Calculated properties

formula  symmetry  case  theory  remark  E_f [eV]
chalcopyrite magnesium silicon arsenide  -  neutral antisite magnesium on the silicon sublattice, 32-atom host supercell, chemical potentials taken from the elemental phases  DFT (r2SCAN)  -  1.26
cubic indium phosphide  F-43m  neutral native phosphorus interstitial, supercell size: 32 atoms, chemical potential limit: P-rich  SevenNet-l3i5+D3(BJ) (machine-learned potential)  -  2.38
aluminum selenide (Al2Se3)  Cc  neutral helium in an interstitial position, supercell size: 30 atoms, chemical potential limit: Se-rich  DFT (LDA)  doubtful: it includes the strain energy of another functional's geometry  0.38
Pb4S3Se  R-3m  neutral selenium vacancy, 32-atom host supercell, chemical potentials taken from the elemental phases  DFT (PBEsol)  -  2.18
GeSiO4  P-421m  neutral antisite silicon on the germanium sublattice, 24-atom host supercell, chemical potentials taken from the elemental phases  MACE-MPA-0 (machine-learned potential)  -  -2.83
WMo3C4  Pmm2  neutral molybdenum vacancy (site 1 of 2), 32-atom host supercell, chemical potentials taken from the elemental phases  revPBE  doubtful: it includes the strain energy of another functional's geometry  5.88
zinc-blende tantalum carbide  -  neutral fluorine in an interstitial position, supercell size: 32 atoms, chemical potential limit: C-rich  PET-MAD-S 1.6 (machine-learned potential)  -  -1.55
In3GaN4  P3m1  neutral nitrogen vacancy (site 3 of 4), 32-atom host supercell, chemical potentials taken from the elemental phases  DFT (PBEsol)  -  2.21
lead metagermanate (PbGeO3)  R-3c  neutral germanium vacancy, 40-atom host supercell, chemical potentials taken from the elemental phases  MACE-MPA-0+D3(BJ) (machine-learned potential)  -  5.05
MgZnAl4O8  F-43m  neutral O vacancy (next to 3 Al and 1 Zn), 28-atom cell, from the pure elements  SevenNet-l3i5 (machine-learned potential)  -  6.24
GaAl2N3  P-3m1  neutral N vacancy (next to 3 Al and 3 Ga), 24-atom cell, from the pure elements  MS2  doubtful: it includes the strain energy of another functional's geometry  4.11
GeSi2N4  R3m  neutral nitrogen vacancy (site 3 of 4), 28-atom host supercell, chemical potentials taken from the elemental phases  DFT (LDA)  -  5.74
MgGeN2  R3m  neutral N vacancy (next to 3 Ge and 1 Mg), 28-atom cell, from the pure elements  DFT (PBEsol)  -  2.70
TaNbO5  Pm  neutral tantalum vacancy, 28-atom host supercell, chemical potentials taken from the elemental phases  WC  doubtful: it includes the strain energy of another functional's geometry  17.04
zirconium titanate (ZrTiO4)  I-4m2  neutral zirconium vacancy, 30-atom supercell at -1% equibiaxial strain parallel to (001), pure elements as reservoirs  DFT (PBEsol)  -  16.37
wurtzite aluminum arsenide  -  neutral aluminum vacancy, supercell size: 36 atoms, chemical potential limit: As-rich  DFT (LDA)  doubtful: it includes the strain energy of another functional's geometry  3.31